| crystal | space group | case | theory | volume [Å³ per atom] |
|---|---|---|---|---|
| Ag₃Mg₅ | Amm2 | - | PBEsol | 19 |
| PtBiSb | R3 | -1.5% biaxial strain in the (0001) plane | r2SCAN | 24 |
| TiRu2IrO8 | P2/m | +1.6% uniaxial strain along [100] | SevenNet-0 (machine-learned potential) | 11 |
| Pb₂SeTe | R-3m | - | PET-MAD-S 1.6 (machine-learned potential) | 32 |